First-principles data

rhombohedral V2O3, (0001) slab by DFT (r2SCAN) => work function 3.4 eV [observed: V2O3 (R-3c): work function 4.9 eV (average for clean surface)]
Zr2PbN (P63/mmc), (10-12) slab by DFT (r2SCAN) => work function 3.5 eV
Ho2Rh3Sn5 (Cmc21), (100) slab by DFT (r2SCAN) => work function 4.3 eV
Ca2Co2GeN (Immm), (001) slab by DFT (r2SCAN) => work function 2.5 eV
Co4Ir5 (Immm), (011) slab by DFT (r2SCAN) => work function 5.2 eV
MnOs3 (P63/mmc), (10-11) slab by DFT (r2SCAN) => work function 4.6 eV
Mg6GaGe2 (P-62m), (30-32) slab by r²SCAN+rVV10 => work function 3.8 eV
Ca2HoZn3 (P4/mmm), (110) surface by DFT (r2SCAN) => work function 3.3 eV
telluropalladinite (Pd9Te4), (011) slab by DFT (r2SCAN) => work function 4.7 eV
BaZnSb2 (Pnma), (101) slab by DFT (r2SCAN) => work function 3.9 eV
AuSi (Cmcm), (001) slab by DFT (r2SCAN) => work function 5.2 eV
In7Te (Fm-3m), (110) slab by r²SCAN+rVV10 => work function 4.3 eV
HfTi3N4 (Cmmm), (201) slab by DFT (r2SCAN) => work function 2.5 eV
Mn2ScO6 (P-31m), (0001) slab by DFT (r2SCAN) => work function 7.5 eV
Ti3MnB4 (Pmmm), (111) slab by DFT (r2SCAN) => work function 4.3 eV
HfNb2Mo (Immm), (114) slab by DFT (r2SCAN) => work function 3.9 eV
Ni2Si (I4/mmm), (310) surface, no spin by DFT (r2SCAN) => work function 4.8 eV [observed: Ni2Si (Pnma): work function 4.9 eV]
Sr2Ni3Ge5 (Ibam), (321) slab, nonmagnetic calculation by DFT (r2SCAN) => work function 3.7 eV
Zr2Ni2P3 (C2/m), (40-3) slab, nonmagnetic calculation by DFT (r2SCAN) => work function 4.5 eV
Ti2P (P-62m), (10-10) slab by DFT (r2SCAN) => work function 4.0 eV
Mg7Pd2Ga2 (C2/m), (010) slab by DFT (r2SCAN) => work function 3.9 eV
Pd5AlSb (P4/mmm), (100) surface by DFT (r2SCAN) => work function 4.6 eV
CaAg10Al2 (Fmmm), (100) slab by DFT (r2SCAN) => work function 4.0 eV
NiAs-type MnSb, (10-11) slab by DFT (r2SCAN) => work function 4.1 eV
Nb5Ga3 (I4/mcm), (210) slab by DFT (PBEsol) => work function 4.3 eV
ScNb4C4 (C2/m), (001) slab by DFT (r2SCAN) => work function 3.3 eV
Ti2NbBi (P42/mmc), (212) slab by DFT (LDA) => work function 4.0 eV
Ni6Zn5Al (P2/m), (12-2) slab, nonmagnetic calculation by DFT (r2SCAN) => work function 4.6 eV
W2N (P63/mmc), (0001) slab by r²SCAN+rVV10 => work function 5.8 eV
Y6RhS5 (C2/m), (10-1) slab by DFT (r2SCAN) => work function 2.9 eV
alpha-WB, (112) slab by DFT (r2SCAN) => work function 4.8 eV
Li2SrAg2 (P4/mmm), (111) slab by DFT (r2SCAN) => work function 3.1 eV